| compound | case | functional | remark | segregation energy from the same sort of site in bulk Al3Sc (negative if bound) (most stable site) [eV] |
|---|---|---|---|---|
| tungsten substituting for Sc at the Σ11 (113)[11̄0] symmetric tilt grain boundary in L1₂ Al₃Sc | solute concentration per unit boundary area: 0.9 nm⁻² | DFT-r2SCAN | not checked against measurements | -0.88 |